DFT results

formula	space group	case	method	average screening-induced shift of the hafnium 4f7/2 level [eV]
HfB2O5	No. 14	element: Hf	r2SCAN	2.04